HSE run on Al3FeMn2 (110) surface in P4/mmm, no. 123, 8.0 Å thick film finished: magnetic moment per atom = 1.59 μ_B/atom
rVV10 run on VZr2S4Te2 in Cm, no. 8 finished: magnetic moment per atom = 0.14 μ_B/atom